First-principles data

compound	system	method	length of the developing hydrogen–iodine bond [angstrom]	Mayer bond order (MBO) of the H–I bond being formed
the transition state of the gas-phase protolysis SiH2IOH + H2O → SiH2(OH)2 + HI	singlet path	ωB97X-D3(BJ)	2.22	0.27